DFT results

Crystal	Space group	Case	Functional	Remark	Result
Ir1 Rh2 Ti3	P4/mmm	vanadium-for-Ti substitution (next to 8 Rh and 4 Ti), substituted fraction x = 1/12	PBEsol	-	density of states N(E) averaged over approximately EF ± 0.4 eV 1.054 states/eV per atom; spin polarization P close to the Fermi level 3.83 %; largest atomic spin magnetic moment 0.997 μ_B
Cu3 Nb2 O8	P-1	Ga-for-Nb substitution, substituted fraction x = 1/4	PBEsol	not the ground state; doubtful: the moment doesn't fit the electron count, so bands are partly filled on this k-mesh	density of states N(E) averaged over approximately EF ± 0.4 eV 0.302 states/eV per atom; spin polarization P close to the Fermi level 8.89 %; total spin moment per cell 3.57 μ_B; largest atomic spin magnetic moment 0.521 μ_B
C40 niobium digermanide	-	-	HSE12	-	density of states N(E) averaged over approximately EF ± 0.4 eV 0.266 states/eV per atom
AlB2-type manganese diboride	P6/mmm	As-for-Mn substitution, substituted fraction x = 1/8	r2SCAN+rVV10	not the ground state	density of states N(E) averaged over approximately EF ± 0.4 eV 0.354 states/eV per atom; spin polarization P close to the Fermi level 43.94 %; total spin moment per cell 22.64 μ_B; largest atomic spin magnetic moment 3.480 μ_B
Al4 Mo2 Sc1	I4/mmm	-	HSE06	-	density of states N(E) averaged over approximately EF ± 0.4 eV 0.354 states/eV per atom
Fe2 P1 Si1 Y1	I4mm	Pt-for-Fe substitution, substituted fraction x = 1/10	LAK	-	density of states N(E) averaged over approximately EF ± 0.4 eV 0.458 states/eV per atom
Al2 Ti1	Cmmm	Ru-for-Al substitution (site 1 of 3), 12.5% Ru-doped	LDA	-	density of states N(E) averaged over approximately EF ± 0.4 eV 0.726 states/eV per atom
Cu1 Mg4 Pd5	P4/mmm	-	r2SCAN	-	density of states N(E) averaged over approximately EF ± 0.4 eV 0.287 states/eV per atom
titanium (Ti)	P6/mmm	substitutional Ag impurity (14-fold site), substituted fraction x = 1/36	r2SCAN+SOC	doubtful: the average over energy may be far from the value at the Fermi level itself, and can even change the other way	density of states N(E) averaged over approximately EF ± 0.4 eV 1.048 states/eV per atom
EuGe2-type barium disilicide	-	Ca-for-Ba substitution, 16.7% Ca-doped	optB88-vdW	-	density of states N(E) averaged over approximately EF ± 0.4 eV 0.199 states/eV per atom
MgLaPd4In2	R-3m	Pb substituting for Mg, 1 in 4	HSE06	-	density of states N(E) averaged over approximately EF ± 0.4 eV 0.410 states/eV per atom
Hf3 S10 Ta1 Zr1	P3m1	neutral S vacancy (site 4 of 10), 45-atom host supercell	mTASK	-	density of states N(E) averaged over approximately EF ± 0.4 eV 0.160 states/eV per atom